SnPbSeTe [R3m], neutral Te-site vacancy, 28-atom host supercell, chemical potentials taken from the elemental phases
functional: GGA-PBE
remark: doubtful: it includes the strain energy of another functional's geometry
E_form: 1.3 eV

Zr2SrBaO6 [I-42m], (100) slab, d_slab = 11.6 Å
functional: GGA-PBEsol
surface formation energy: 1.2 J/m2

Cd2SSe [P3m1]
functional: PET-MAD-S 1.6 (machine-learned potential)
average volume per atom: 27 Å3/atom

Nb3Br8 [R-3m]
functional: PBE+D3(BJ)
unit-cell parameter a: 7.054 angstrom
unit-cell parameter c: 38.51 angstrom
calculated density: 5.511 g/cc
mean nearest-neighbour (NN) spacing: 2.619 angstrom
mean interlayer spacing ⟨d⟩: 6.418 angstrom
experimental value: a = 7.08, c = 38.975 Å (β), density = 5.404 g/cm³ (β, X-ray density)